ScInAl₂O₆ (space group R3) / revPBE / energy of mixing ΔE_mix (reference states: ScAlO₃ and InAlO₃, both in space group R3c): 4.152 meV/atom